- Ag3TlGa2Se6 in I-4: HSE density 5.961 g/cm3, mean NN distance 2.507 Å, lattice parameter along the a axis 6.079 Å, c 34.41 Å, mean Tl-site bond distance (CN = 4) 2.667 Å
- V3C in Pnma: r²SCAN density 6.286 g/cm3, mean NN distance 2.127 Å, lattice parameter along the a axis 5.468 Å, lattice parameter b 6.581 Å, c 4.840 Å, mean V-site bond distance (CN = 2) 2.143 Å
- Mg2SSe in C2/c, No. 15: r²SCAN density 3.499 g/cm3, mean NN distance 2.620 Å, lattice parameter along the a axis 7.546 Å, lattice parameter b 15.08 Å, c 6.522 Å, conventional unit-cell parameter β 125.3 °
- LaN4Ni2 in I4_1/a, No. 88: r²SCAN density 6.402 g/cm3, mean NN distance 1.917 Å, lattice parameter along the a axis 5.709 Å, c 9.943 Å, mean N-site bond distance (CN = 2) 1.840 Å
- Ag15Cl3P4S16 in I-43d, No. 220, -1.5% (110) biaxial strain: HSE density 4.686 g/cm3, mean NN distance 2.290 Å, shortest center-to-vertex distance in the Cl coordination polyhedron 2.628 Å, maximum first-shell bond length around chlorine 2.659 Å, strain perpendicular to the (110) plane 1.828 %
- Ba2Mo3O8 in C2/m, No. 12: r²SCAN density 5.631 g/cm3, mean NN distance 2.098 Å, lattice parameter along the a axis 12.20 Å, lattice parameter b 6.500 Å, c 5.503 Å, conventional unit-cell parameter β 111.1 °
- GdO4Sb in P2/c, No. 13: GGA-PBEsol density 7.427 g/cm3, mean NN distance 2.020 Å, lattice parameter along the a axis 5.199 Å, lattice parameter b 5.541 Å, c 5.372 Å, conventional unit-cell parameter β 97.66 °
- Ni3Ag5 in Cmmm, spins alternating (100) planes: GGA-PBEsol density 10.42 g/cm3, mean NN distance 2.665 Å
- ClIPSbSr4 in P-1, No. 2, P-1 ordered phase: r²SCAN density 3.837 g/cm3, mean NN distance 3.122 Å, lattice parameter along the a axis 9.351 Å, lattice parameter b 9.447 Å, c 10.33 Å
- B2GeHgO6 in R-3, No. 148: r²SCAN density 6.429 g/cm3, mean NN distance 1.530 Å, lattice parameter along the a axis 4.744 Å, c 15.54 Å, mean Hg-site bond distance (CN = 6) 2.395 Å
- AlCu2ScSe4 in Aem2, No. 39: r²SCAN density 4.660 g/cm3, mean NN distance 2.416 Å, lattice parameter along the a axis 7.925 Å, lattice parameter b 8.096 Å, c 11.44 Å, mean Sc-site bond distance (CN = 4) 2.580 Å
- GaRh in P2_13, No. 198, +1% (001) biaxial strain: r²SCAN density 10.10 g/cm3, mean NN distance 2.522 Å, shortest center-to-vertex distance in the Ga coordination polyhedron 2.522 Å, maximum first-shell bond length around gallium 3.017 Å, strain perpendicular to the (001) plane -0.951 %
- BaSrAu2Sn in Cm: r²SCAN density 8.459 g/cm3, mean NN distance 3.049 Å, lattice parameter along the a axis 17.14 Å, lattice parameter b 6.448 Å, c 9.379 Å, conventional unit-cell parameter β 123.1 °
- Mg2STe in P-4m2, No. 115: HSE density 3.124 g/cm3, mean NN distance 2.565 Å
- Sc2TiLaO6 in R3: r²SCAN density 4.927 g/cm3, mean NN distance 2.098 Å, lattice parameter along the a axis 5.494 Å, c 14.42 Å, mean La-site bond distance (CN = 3) 2.314 Å
- BaBi4Ca3H4Mg4 in I4mm, No. 107: r²SCAN density 5.337 g/cm3, mean NN distance 2.670 Å, lattice parameter along the a axis 6.379 Å, c 18.27 Å, mean Bi-site bond distance (CN = 4) 2.924 Å
- CrGaNi2 in P4/mmm, No. 123: GGA-PBEsol density 8.418 g/cm3, mean NN distance 2.521 Å, lattice parameter along the a axis 3.728 Å, c 3.394 Å, mean Cr-site bond distance (CN = 12) 2.559 Å
- lead monosulfide (PbS) in I4/mmm, No. 139: GGA-PBEsol density 7.755 g/cm3, mean NN distance 2.923 Å, lattice parameter along the a axis 4.186 Å, c 5.846 Å, mean Pb-site bond distance (CN = 4) 2.942 Å; vs measured: PbS (Fm-3m): density 7.596 g/cm³ (300 K)
- Ag5MgP in P4/mmm, No. 123: r²SCAN density 7.838 g/cm3, mean NN distance 2.692 Å, lattice parameter along the a axis 4.247 Å, c 6.986 Å, Ag-site bond distance averaged over the first neighbor shell 2.805 Å
- As3BIn3N in Cm, No. 8: r²SCAN density 5.736 g/cm3, mean NN distance 2.144 Å, lattice parameter along the a axis 12.84 Å, lattice parameter b 3.920 Å, c 6.900 Å, conventional unit-cell parameter β 97.88 °
- AgCuS3Sc2Te in Cm, No. 8: HSE density 4.071 g/cm3, mean NN distance 2.441 Å, lattice parameter along the a axis 8.404 Å, lattice parameter b 8.452 Å, c 6.908 Å, conventional unit-cell parameter β 126.2 °
- Al2N4ScY in I-4m2, No. 119: HSE density 4.654 g/cm3, mean NN distance 2.030 Å, lattice parameter along the a axis 4.544 Å, c 8.427 Å, mean Al-site bond distance (CN = 2) 1.956 Å
- Li4SSe3Te4Y4 in Pm, No. 6: HSE density 4.620 g/cm3, mean NN distance 2.766 Å, lattice parameter along the a axis 7.954 Å, lattice parameter b 4.577 Å, c 11.78 Å, conventional unit-cell parameter β 103.1 °
- Re2VS4Te2 in P3m1: r2SCAN+D3(BJ) density 7.068 g/cm3, mean NN distance 2.485 Å, lattice parameter along the a axis 3.358 Å, c 19.41 Å, mean Re-site bond distance (CN = 6) 2.403 Å